Calculated properties

Formula; Symmetry; Theory; Remark; Enthalpy of mixing ΔH_mix from the Immm end members Pb2CdSe3 and Pb2CdTe3 [meV/atom]
ordered Pb2CdTe2.5Se0.5; C2/m; DFT-r2SCAN; doubtful: the cell and its end members may not have kept one structure; 6.853